{"formula": "CaIrH3", "sg": "Pm-3m, no. 221", "xc": "DFT (r2SCAN)", "calculated density [g/cc]": 8.00, "cohesive energy of the solid [eV atom⁻¹]": 3.80, "DOS at the Fermi level [per eV per atom]": 0.152}